Calculated properties

| formula | space group | case | theory | remark | result | experimental value |
|---|---|---|---|---|---|---|
| tetragonal Cs2TiBr4Cl2 | I4/mmm | - | r2SCAN | - | density 3.834 g/cm³; mean distance to the nearest neighbour 2.747 Å; lattice constant a 7.541 Å; lattice constant c 10.73 Å; mean distance from the Cs site to its 12 nearest neighbours 3.785 Å | - |
| TiCu | Pmma | - | HSE06 | - | magnetic moment 0.6 μB per atom | - |
| tetragonal In2S2Te | I4_1md | - | LDA | doubtful | hole mass (harmonic mean over directions) 0.490 m_e | - |
| monoclinic Na2SnZrTe4 | P2/m | - | LDA | - | volume 29 Å³ per atom | - |
| rhombohedral ordered RbBr0.5I0.5 | R-3m | - | PET-OMAD-S (machine-learned potential) | - | volume 44 Å³ per atom | - |
| orthorhombic carborundum | Imm2 | +2.25% equibiaxial strain in (010), other strain components zero | PBE0 | - | calculated band gap 1.9 eV | unstrained SiC (hexagonal, P63mc): band gap 3.0 eV (293 K) |
| tetragonal MnCo2Pd | P4mm | under 6 GPa | r2SCAN+rVV10 | - | magnetic moment 1.9 μB per atom | - |
| cubic ZrRuNiMg | F-43m | - | r2SCAN | - | density 7.362 g/cm³; mean distance to the nearest neighbour 2.722 Å; lattice constant a 6.286 Å; mean distance from the Mg site to its 8 nearest neighbours 2.722 Å | - |